Computed values

Crystal	Space group	System	Functional	Remark	Result
monoclinic Ba2Ga4PSe7	No. 3	large pair separation	HSE06	-	calculated widest gap near the Fermi level 1.018 eV; calculated gap between filled and empty levels 0.783 eV; net spin moment of the cell 2 μB; largest spin moment on one atom 0.457 μB; interaction energy of the pair (negative for attraction) -0.002 eV
tetragonal IrPtNi2Al4	No. 107	-	r²SCAN	-	volume 13.0 Å³ per atom
Hf2TiS6	-	nanosheet	mBEEF	-	ionization energy 6.85 eV
monoclinic In3GaAl4Sb8	No. 6	neutral interstitial oxygen atom (O_i), 32-atom host supercell, chemical potentials taken from the elemental phases	r2SCAN+D3(BJ)	-	formation energy -2.30 eV
SrAgTeF	P4/nmm	Sb substituting for Te, 1 in 8	r²SCAN	-	substitution energy 1.44 eV
tetragonal TaMoIr2	No. 123	neutral iridium vacancy (VIr), 32-atom host supercell, chemical potentials taken from the elemental phases	HSE06	doubtful: it includes the strain energy of another functional's geometry	formation energy 4.10 eV
RuCo2Ni3Al6	Pmm2	-	PBEsol+DMFT	-	largest lasting moment of a d shell in the paramagnet 0.301 μB; largest instantaneous moment of a d shell 1.343 μB; mass enhancement of the quasiparticles 1.346
NbS	P-3m1	Hf substituting for Nb, 1 in 18	SG4	-	substitution energy -0.91 eV
orthorhombic RbKPdBr4	No. 47	iodine atom occupying a bromine lattice site (IBr), 1/16 substitution	HSE06	-	lattice constant a 4.512 Å; lattice constant b 7.540 Å; lattice constant c 7.761 Å; mean distance from the doped site to its nearest neighbour 2.600 Å; change in volume per atom 1.518 %
tetragonal Zr2Ta2Rh(101) surface	No. 139	film thickness 13.0 Å	r2SCAN+D3(BJ)	-	work function 3.08 eV
cubic HfZrFe4	No. 216	manganese atom occupying an iron lattice site (MnFe), 1/16 substitution	MACE-MPA-0 (machine-learned potential)	-	substitution energy 0.18 eV
wurtzite magnesium telluride	No. 186	iridium atom occupying a magnesium lattice site (IrMg), 4.17% Ir doping	LDA	-	calculated gap between filled and empty levels 0.460 eV